Computed values

Within HSE06, orthorhombic barium zincate (BaZnO2) [Cmcm, #63] (biaxial ε∥ = +2%, (010) plane) is found to have a calculated bandgap energy of 3.74 eV. cubic Ge1 Nb7 [Pm-3, #200] was studied in PET-OMat-S (machine-learned potential), where its lowest zone-centre optic mode frequency (negative when imaginary) equals 106.0 cm-1. LaY3Sb2Se2 [Pm] (-0.5% biaxial strain in the (100) plane) was studied in PBEsol, where its density of electronic states g(E) within roughly 0.2 eV on either side of the Fermi level equals 0.411 states/eV per atom, its energy relative to the unstrained structure equals 0.399 meV per atom and its average in-plane normal stress (+ tensile, − compressive) equals -0.474 GPa. Ca2Zn3O5 [R-3m] was studied in PBEsol, where its electron effective mass equals 0.29 m_e. Within r²SCAN, tetragonal Cu1 Ni2 Ta1 [I4/mmm, #139] is found to have a resistivity–mean free path product in the basal plane of 24.02 10⁻¹⁶ Ω m² and an out-of-plane (c-axis) ρλ product of 20.20 10⁻¹⁶ Ω m². Within HSE06, rhombohedral I1 La1 Li2 O6 [R-3, #148] (at a pressure of 8 GPa) is found to have a calculated bandgap energy of 5.15 eV. Within LDA, trigonal Ge2 Mg1 Rh2 Sr1 [P-3m1, #164] is found to have a V/N of 18.6 Å^3/atom. Within HSE06, Sr4ZnS5 [I4/mmm] is found to have an elastic stiffness constant C13 of 25.20 GPa, an elastic stiffness constant C33 of 115.4 GPa, an elastic stiffness constant C44 of 27.00 GPa, a VRH Poisson's ratio of 0.240, a vL (polycrystal) of 5.072 km/s and an aggregate shear-wave velocity VS of 2.966 km/s. Within GFN1-xTB (tight binding), orthorhombic ordered Sn0.5Ge0.25Si0.25 [Pmm2, #25] (at a pressure of 0.5 GPa) is found to have a V/N of 27.4 Å^3/atom. Within r²SCAN, orthorhombic C1 Hf4 N3 [Cmmm, #65] is found to have a room-temperature resistivity of 14.2 uOhm cm. Within r²SCAN, orthorhombic C4 Nb3 Ti1 [Cmmm, #65] is found to have a density of electronic states g(E) within roughly 0.2 eV on either side of the Fermi level of 0.343 states/eV per atom. Within r²SCAN, tetragonal Al1 As5 Ga2 Sc2 [I-4m2, #119] is found to have a lowest zone-centre optic mode frequency (negative when imaginary) of 26.92 cm-1. rhombohedral I4 Mg1 Nb1 [R-3m, #166] was studied in HSE06+D3(BJ) (remark: doubtful: a missing or small moment may come from starting with too little spin, or none), where its calculated bandgap energy equals 0.00 eV. Within r²SCAN, CaCdGa3 [F222] is found to have a density of electronic states g(E) within roughly 0.4 eV on either side of the Fermi level of 0.217 states/eV per atom. monoclinic Cl1 H1 K2 O1 [P21/m, #11] (uniaxially strained by -1% along [001]) was studied in PBEsol (remark: without LO-TO splitting), where its highest phonon wavenumber at q = 0 (without LO–TO splitting) equals 3649 cm-1. CuAg3Zn4 [P4/mmm] was studied in r²SCAN-L, where its density of electronic states g(E) within roughly 0.2 eV on either side of the Fermi level equals 0.240 states/eV per atom.